DFT results

* amorphous Al2O3 surface at a coverage of 7.2 OH per nm², surface O atom (bonded to 2 Al; accepting an H bond from N; 2.4 Å below the adsorbate-free surface's top heavy atom) beside reacted Mo(NMe2)4 (turned into C8H25MoN4 (with H from the slab, on O)), at a coverage of 0.90/nm²: r2SCAN ΔSCF on r2SCAN+rVV10 geometries (remark: its lab check passed, but had no case like this; one small patch, and a learned potential made the glass; the surface is metastable, as it has a lower form; other products may be lower) O 1s core-level binding energy (CLBE, from the surface's pre-adsorption vacuum level, aligned to one measured peak) 535.33 eV, O 1s BE shift from the substrate signal -0.70 eV, O 1s initial-state shift vs. the substrate line -0.43 eV, final-state relaxation term in BE(O 1s) − BE(substrate O 1s) -0.27 eV
* pristine tungsten (110) substrate, O atom (in CO; bonded to C, and to W of the surface) of the adsorbed product of the step Ru(dmbd)(CO)3 → Ru(dmbd)(CO)2* + CO* (dmbd = 2,3-dimethylbutadiene), at a coverage of 0.88/nm²: RPBE ΔSCF on r2SCAN+rVV10 geometries (remark: its lab check passed, but had no case like this; the product may have lower forms) binding energy E_b of the oxygen 1s level with respect to the Fermi energy after calibration to one experimental line 531.09 eV
* amorphous InGaZnO4 surface at a coverage of 6.9 OH per nm², O atom (in ClMoO2; bonded to Mo; accepting an H bond from O; one of 2 alike) of the adsorbed product of the step O-H* + MoO2Cl2 → O-MoO2Cl* + HCl, at a coverage of 0.86/nm²: PBEsol ΔSCF on r2SCAN+rVV10 geometries (remark: its lab check passed, but had no case like this; one small patch, and a learned potential made the glass; the surface is metastable, as it has a lower form; the product may have lower forms; less sure, as electrons probably drifted into a level that the hole pulls down) O 1s core-level binding energy (CLBE, from the surface's pre-adsorption vacuum level, aligned to one measured peak) 535.91 eV, O 1s BE shift from the substrate signal 1.26 eV
* hydroxylated wz-ZnO(0001) (5.6 μ-OH nm⁻²), surface O atom (bonded to 2 Zn, and to Ga of the adsorbate; 0.2 Å above the adsorbate-free surface's top heavy atom) beside the adsorbed product of the step O-GaEt2* + H2O → O-GaEt(OH)* + C2H6 (earlier: GaEt3 binds at O-H and loses Et as C2H6), at a coverage of 0.92/nm²: r2SCAN ΔSCF on r2SCAN+rVV10 geometries (remark: its lab check passed, but had no case like this; the slab has an unscreened polarization field; the slab's own field lowers the top's lines by roughly 0.2 eV against the substrate's; the product may have lower forms) O 1s core-level binding energy (CLBE, from the surface's pre-adsorption vacuum level, aligned to one measured peak) 532.56 eV, O 1s BE shift from the substrate signal -0.72 eV, O 1s initial-state shift vs. the substrate line -0.91 eV
* pristine (001) facet of m-HfO2, O atom (in ClMoO2; bonded to Mo, and to Hf of the surface) of reacted MoO2Cl2 (split into ClMoO2 (on Hf and O) and Cl (on Hf)), at a coverage of 0.95/nm²: PBEsol ΔSCF on r2SCAN+rVV10 geometries (remark: its lab check passed, but had no case like this; the surface is metastable, as it has a lower form; other products may be lower) O 1s core-level binding energy (CLBE, from the surface's pre-adsorption vacuum level, aligned to one measured peak) 536.39 eV, O 1s BE shift from the substrate signal 0.21 eV
* pristine ruthenium (0001) substrate, O atom (in Cl3OW; bonded to W, and to Ru of the surface) of reacted WOCl4 (split into Cl3OW (on Ru) and Cl (on Ru)), at a coverage of 0.99/nm²: RPBE ΔSCF on r2SCAN+rVV10 geometries (remark: its lab check passed, but had no case like this; other products may be lower) binding energy E_b of the oxygen 1s level with respect to the Fermi energy after calibration to one experimental line 530.32 eV
* amorphous HfO2 between TiN(001) electrodes with 5.2 more O per nm², O atom (bonded to 1 Ti at 1.80 Å and 2 Hf at 2.08 to 2.21 Å; bonded to the added Ti; 3.9 Å into the amorphous HfO2 from the electrode's outer plane) at Ti on Hf's site (2.6 Å into the amorphous HfO2 from the electrode's outer plane) in a stack: r2SCAN ΔSCF (remark: atoms' shifts narrowly missed their lab check; one small model of the interface; the stack has a lower, rebuilt form; the oxide's binding energies are probably too high) binding energy of the oxygen 1s core level from the Fermi energy, calibrated using one experimental line 529.67 eV
* α-cristobalite SiO2(101) with 2.4 OSiMe3 and 2.4 OH per nm², O atom (bonded to C and Si of the surface; accepting an H bond from O) of reacted atomic O (turned into CH3O (with CH3 from the slab, on Si)), coverage 0.61 per nm²: PBEsol ΔSCF on r2SCAN+rVV10 geometries (remark: its lab check passed, but had no case like this; one of several forms of this termination; other products may be lower) O 1s core-level binding energy (CLBE, from the surface's pre-adsorption vacuum level, aligned to one measured peak) 537.43 eV, O 1s BE shift from the substrate signal 0.21 eV
* clean Ge(100)-p(2×2) surface with asymmetric dimers, O atom (bonded to H and C) of intact adsorbed HCOOH, at a coverage of 0.78/nm²: PBEsol ΔSCF on r2SCAN+rVV10 geometries (remark: less sure, as electrons probably drifted into a level that the hole pulls down) O 1s core-level binding energy (CLBE, from the surface's pre-adsorption vacuum level, aligned to one measured peak) 538.94 eV
* model structure 3 for the SiO2-on-Si(001) system, mean line of the regular O atoms inside the amorphous SiO2 in a stack: r2SCAN ΔSCF on HSE06 geometries (remark: one small model of the interface) O 1s BE (vs. Si VBM, calibrated to one measured peak) 532.62 eV
* TiSi2(001) (Strukturbericht C54, clean surface), O atom (bonded to H and C, and to Ti of the surface) of intact adsorbed iPrOH, at a coverage of 0.64/nm²: PBEsol ΔSCF on r2SCAN+rVV10 geometries (remark: its lab check passed, but had no case like this; the thin slab distorts; the surface is metastable, as it has a lower form) binding energy E_b of the oxygen 1s level with respect to the Fermi energy after calibration to one experimental line 534.04 eV
* amorphous HfO2 film with TaN(001) top and bottom electrodes and 4.8 × 10¹⁴ cm⁻² of extra oxygen, O atom (bonded to 2 Ta at 2.01 to 2.09 Å and 1 Hf at 2.14 Å; 1.7 Å into the amorphous HfO2 from the electrode's outer plane) in a stack: LAK ΔSCF on r2SCAN geometries (remark: atoms' shifts narrowly missed their lab check; one small model of the interface; the stack has a lower, rebuilt form; the oxide's binding energies are probably too high) binding energy of the oxygen 1s core level from the Fermi energy, calibrated using one experimental line 530.66 eV
* amorphous SiO2 between Ru(0001) electrodes with 1.1 more O per nm², O atom (bonded to 2 Si at 1.59 to 1.62 Å with an angle of 161°; 5.0 Å into the amorphous SiO2 from the electrode's outer plane) in a stack: PBEsol ΔSCF on r2SCAN geometries (remark: atoms' shifts narrowly missed their lab check; one small model of the interface; the oxide's binding energies are probably too high) binding energy of the oxygen 1s core level from the Fermi energy, calibrated using one experimental line 532.85 eV
* bare TiO2 anatase (101) surface, surface O atom (bonded to Ti, and to Mo of the adsorbate; 1.1 Å above the adsorbate-free surface's top heavy atom) beside the adsorbed product of the step MoO2Cl* → MoO2* + Cl* (earlier: MoO2Cl2 dissociates at its bond to Cl), at a coverage of 0.86/nm²: HSE06 ΔSCF on r2SCAN+rVV10 geometries (remark: its lab check passed, but had no case like this; the product may have lower forms) O 1s core-level binding energy (CLBE, from the surface's pre-adsorption vacuum level, aligned to one measured peak) 535.92 eV, O 1s BE shift from the substrate signal 0.28 eV
* Si(100)-(2×1), with one H on each dimer atom, O atom (in C5H3F6O2; bonded to C, and to Si of the surface; accepting an H bond from O) of reacted hexafluoroacetylacetone (enol) (turned into C5H3F6O2 (with H from the slab, on Si)), coverage 0.85 per nm²: PBEsol ΔSCF on r2SCAN+rVV10 geometries (remark: its lab check passed, but had no case like this; other products may be lower) O 1s core-level binding energy (CLBE, from the surface's pre-adsorption vacuum level, aligned to one measured peak) 537.08 eV
* amorphous Al2O3 between TiN(001) electrodes, O atom (bonded to 2 Al at 1.76 to 1.79 Å and 1 Ti at 2.18 Å; 2.1 Å into the amorphous Al2O3 from the electrode's outer plane) in a stack: r2SCAN ΔSCF (remark: atoms' shifts narrowly missed their lab check; one small model of the interface; the stack has a lower, rebuilt form; the oxide's binding energies are probably too high) binding energy of the oxygen 1s core level from the Fermi energy, calibrated using one experimental line 531.19 eV
* gaseous bis(hexafluoroacetylacetonato)palladium (Pd(hfac)2), O atom (bonded to C and Pd; one of 4 alike), isolated molecular species: PBEsol ΔSCF on r2SCAN+rVV10 geometries (remark: its lab check passed, but lacked some of these elements) O 1s binding energy (referenced to the vacuum level, calibrated to one measured line) 539.04 eV, ΔBE(O 1s) vs. gas-phase H2O (reference O bonded to 2 H) -0.86 eV
* clean (100)-oriented TiN surface, O atom (bonded to N, and to Ti of the surface) of intact adsorbed NO, at a coverage of 0.86/nm²: RPBE ΔSCF on r2SCAN+rVV10 geometries (remark: its lab check passed, but had no case like this) binding energy E_b of the oxygen 1s level with respect to the Fermi energy after calibration to one experimental line 531.30 eV
* Ir(111) slab with a p(2×2) array of O adatoms in threefold fcc positions (¼ monolayer), surface O atom (bonded to Ir, and to Si of the adsorbate; 0.8 Å above the adsorbate-free surface's top heavy atom) beside reacted trisilylamine (split into H4NSi3 (on Ir and O) and 5 × H (on Ir)), at a coverage of 0.98/nm²: r2SCAN ΔSCF on r2SCAN+rVV10 geometries (remark: its lab check passed, but had no case like this; other products may be lower) binding energy E_b of the oxygen 1s level with respect to the Fermi energy after calibration to one experimental line 529.26 eV
* AlN(10-10) fully covered with Al-OH and N-H groups (one OH per top Al, one H per top N), surface O atom (bonded to 2 H and Al; donating an H bond to Cl, donating an H bond to O; 0.1 Å above the adsorbate-free surface's top heavy atom) beside reacted HCl (split into Cl (with no bond to the surface) and H (on O)), at a coverage of 1.08/nm²: r2SCAN ΔSCF on r2SCAN+rVV10 geometries (remark: its lab check passed, but had no case like this; the surface is metastable, as it has a lower form; other products may be lower) O 1s core-level binding energy (CLBE, from the surface's pre-adsorption vacuum level, aligned to one measured peak) 538.39 eV
* 0.5 ML O(3-fold hollow)/Mo(110)-(2×1), O atom (bonded to C, and to 2 Mo of the surface) of intact adsorbed CO2, at a coverage of 0.89/nm²: r2SCAN ΔSCF on r2SCAN+rVV10 geometries binding energy E_b of the oxygen 1s level with respect to the Fermi energy after calibration to one experimental line 531.12 eV
* (010) β-Ga2O3 hydroxylated to 5.8 bridging and 5.8 terminal OH/nm², surface O atom (bonded to 4 Ga; 3.3 Å below the surface's top heavy atom; one of 4 alike): HSE06 ΔSCF on r2SCAN+rVV10 geometries (remark: its lab check passed, but had no case like this) O 1s binding energy (referenced to the vacuum level, calibrated to one measured line) 535.93 eV, O 1s BE shift from the substrate signal 0.17 eV
* MIM capacitor with TiN(001) electrodes, amorphous HfO2 and amorphous SiO2 dielectrics and 1.7 added O per nm², O atom (bonded to 3 Hf at 2.11 to 2.13 Å; 2.7 Å from the defect's centre; 4.3 Å into the amorphous HfO2 from the electrode's outer plane) at H on O's site (2.1 Å into the amorphous HfO2 from the electrode's outer plane) in a stack: r2SCAN ΔSCF (remark: atoms' shifts narrowly missed their lab check; one small model of the interface; the oxide's binding energies are probably too high) binding energy of the oxygen 1s core level from the Fermi energy, calibrated using one experimental line 531.55 eV
* clean NiSi(010) surface (indexed in Pnma with b as the shortest axis), O atom (bonded to C, and to Si of the surface) of intact adsorbed COS, at a coverage of 0.89/nm²: RPBE ΔSCF on r2SCAN+rVV10 geometries (remark: its lab check passed, but had no case like this; the thin slab distorts; the surface is metastable, as it has a lower form) binding energy E_b of the oxygen 1s level with respect to the Fermi energy after calibration to one experimental line 531.75 eV
* Ru(0001)/a-HfO2/Ru(0001), O atom (bonded to 3 Hf at 2.11 to 2.25 Å and 2 Ru at 2.22 to 2.42 Å; 1.9 Å into the amorphous HfO2 from the electrode's outer plane) in a stack: r2SCAN ΔSCF (remark: atoms' shifts narrowly missed their lab check; one small model of the interface; the stack has a lower, rebuilt form; the oxide's binding energies are probably too high) binding energy of the oxygen 1s core level from the Fermi energy, calibrated using one experimental line 530.85 eV
* bare (0001) β-Si3N4, O atom (in OH; bonded to H, and to Si of the surface; donating an H bond to N) of reacted acetic acid (split into C2H3O (on N and Si) and OH (on Si)), at a coverage of 0.67/nm²: HSE06 ΔSCF on r2SCAN+rVV10 geometries (remark: its lab check passed, but had no case like this; the surface is metastable, as it has a lower form; other products may be lower) O 1s core-level binding energy (CLBE, from the surface's pre-adsorption vacuum level, aligned to one measured peak) 537.31 eV
* bare cubic TaN(100), distorted, O atom (bonded to C, and to Ta of the surface; O-C 1.28 Å, O-surface Ta 2.10 Å; one of 2 alike) of intact adsorbed Mo(CO)6, coverage 0.65 per nm²: RPBE ΔSCF on r2SCAN+rVV10 geometries (remark: its lab check passed, but had no case like this; the thin slab distorts; the surface is metastable, as it has a lower form; the slab is probably too thin, so it may be 0.4 eV off) binding energy E_b of the oxygen 1s level with respect to the Fermi energy after calibration to one experimental line 531.60 eV
* pristine (-111) facet of m-ZrO2, surface O atom (bonded to 2 Zr, and to C of the adsorbate; 0.1 Å above the adsorbate-free surface's top heavy atom) beside intact adsorbed hexafluoroacetylacetone (enol), at a coverage of 0.75/nm²: HSE06 ΔSCF on r2SCAN+rVV10 geometries (remark: its lab check passed, but had no case like this; at best metastable, as a reacted form is lower) O 1s core-level binding energy (CLBE, from the surface's pre-adsorption vacuum level, aligned to one measured peak) 536.62 eV, O 1s BE shift from the substrate signal 1.44 eV